Computed values

Compound  Symmetry  Case  Method  Remark  DOS within ~0.2 eV of E_F [states/eV per atom]
CaPtPb2O6  Cmmm  at 5 GPa  DFT (LDA)  doubtful  0.214